Crystal  Symmetry  Theory  Density [g/cm³]  Energy above competing phases [meV/atom]  Cohesive energy [eV/atom]  States at Fermi level [per eV per atom]
TaW₇Se₁₆ (tantalum tungsten selenide)  P6̄m2  r²SCAN+rVV10  9.11  5  5.25  0.19